Simulation summary

Within r2SCAN, TaMo3 [P4/nmm, #129] is found to have a density of states N(E) averaged over approximately E_F ± 0.4 eV of 0.442 states/eV per atom.
HfTiAsP [P63mc, #186] was studied in HLE17, where its density of states N(E) averaged over approximately E_F ± 0.4 eV equals 0.445 states/eV per atom.